{"formula": "amorphous Sc2O3", "case": "one N2 molecule, at one cell's bottleneck, in a ring of 5 Sc and 5 O atoms, centred 1.63 Å from the nearest atom of the undisturbed glass, closest contact N to O 2.22 Å, at the transition state", "xc": "r2SCAN+rVV10", "remark": "a learned potential made the glass; bonds of the glass change; for the intact gas, which may also react with the glass; a lower path may be missing", "Bader charge of the molecule [e]": -0.28, "bond length in the molecule [Å]": 1.133, "largest displacement of an atom of the glass [Å]": 0.97, "strain energy of the glass [eV]": 2.76, "strain energy that stays once the gas is removed [eV]": 0.37}
{"formula": "amorphous ZrSiO4", "case": "one H2 molecule, at one cell's bottleneck, in a ring of 5 Zr, 2 Si and 7 O atoms, centred 1.37 Å from the nearest atom of the undisturbed glass, closest contact H to O 1.92 Å, at the transition state", "xc": "r2SCAN+rVV10", "remark": "a learned potential made the glass; bonds of the glass change", "Bader charge of the molecule [e]": 0.00, "bond length in the molecule [Å]": 0.755, "largest displacement of an atom of the glass [Å]": 0.92, "strain energy of the glass [eV]": 0.55}
{"formula": "a-Y2Si2O7", "case": "one triplet O2 molecule, most stable site in a single supercell, center 2.59 Å from the nearest unperturbed host atom, shortest guest–host distance d(O–O) = 2.69 Å, static", "xc": "r2SCAN+rVV10", "remark": "a learned potential made the glass; the search can miss sites where the gas takes an electron or reacts", "Bader charge of the molecule [e]": -0.08, "share of the free molecule's spin that stays on it": 0.97, "bond length in the molecule [Å]": 1.226, "largest displacement of an atom of the glass [Å]": 0.15, "strain energy of the glass [eV]": 0.07}
{"formula": "a-TiO2", "case": "one triplet O2 molecule, most stable site in a single supercell, center 2 Å from the nearest unperturbed host atom, shortest guest–host distance d(O–O) = 2.34 Å, static", "xc": "r2SCAN+rVV10", "remark": "a learned potential made the glass; the search can miss sites where the gas takes an electron or reacts", "Bader charge of the molecule [e]": -0.06, "share of the free molecule's spin that stays on it": 0.95, "bond length in the molecule [Å]": 1.223, "largest displacement of an atom of the glass [Å]": 0.46, "strain energy of the glass [eV]": 0.45}
{"formula": "a-InGaZnO4", "case": "one N2 molecule, at the TS, bottleneck of one cell, d(center–nearest atom) = 1.25 Å in the unperturbed host, guest–host d_min = 2.21 Å for N···O", "xc": "r2SCAN+rVV10", "remark": "a learned potential made the glass; bonds of the glass change; what the saddle joins is unconfirmed; the barrier is only a lower bound for its path; a lower path may be missing", "Bader charge of the molecule [e]": -0.14, "bond length in the molecule [Å]": 1.120, "largest displacement of an atom of the glass [Å]": 1.58, "strain energy of the glass [eV]": 3.10, "strain energy that stays once the gas is removed [eV]": 0.48}
{"formula": "BSG (Si30B8O72, B:Si = 4:15)", "case": "one H2O molecule, at rest in the lowest-energy site of one cell, centered 2.14 Å from the nearest atom of the pristine glass, shortest contact O–B 1.79 Å", "xc": "r2SCAN+rVV10", "remark": "the glass is a bond-switching model", "Bader charge of the molecule [e]": 0.04, "longest bond length in the molecule [Å]": 0.973, "largest displacement of an atom of the glass [Å]": 0.32, "strain energy of the glass [eV]": 0.72}
{"formula": "a-TiSi2O6", "case": "one N2 molecule, at rest in the lowest-energy site of one cell, centered 3.13 Å from the nearest atom of the pristine glass, shortest contact N–O 3.10 Å", "xc": "r2SCAN+rVV10", "remark": "a learned potential made the glass", "Bader charge of the molecule [e]": -0.01, "bond length in the molecule [Å]": 1.112, "largest displacement of an atom of the glass [Å]": 0.03, "strain energy of the glass [eV]": 0.00}
{"formula": "a-MgSiO3", "case": "one N2 molecule, at rest in the lowest-energy site of one cell, centered 2.36 Å from the nearest atom of the pristine glass, shortest contact N–Mg 2.30 Å", "xc": "r2SCAN+rVV10", "remark": "a learned potential made the glass", "Bader charge of the molecule [e]": -0.09, "bond length in the molecule [Å]": 1.111, "largest displacement of an atom of the glass [Å]": 0.28, "strain energy of the glass [eV]": 0.31}